DFT results

Within r2SCAN, TaFeAs [Pnma, no. 62] is found to have a ρ × λ (worst axis) of 38.4 ×10⁻¹⁶ Ω m².